Simulation summary

With HSE06, we obtain for interstitial O near the interface of SiO2 with the ±c faces of 4H-SiC (depth 0.3 Å into 4H-SiC measured from interface 1, the (0001) Si face of 4H-SiC facing SiO2, 1 C and 1 Si bonding partners at charge 0, 2 Si at charge -2) (remark: one site in one model; the defect moves or rebonds away from this site; its depth differs with its charge) a total spin magnetisation in charge state -2 of 0.00 μB, a shortest interatomic distance from the O atom to a bonded neighbour, Si, charge state -2 of 1.589 Å and an IAO atomic charge of O for the defect in charge state -2 of -0.90 e.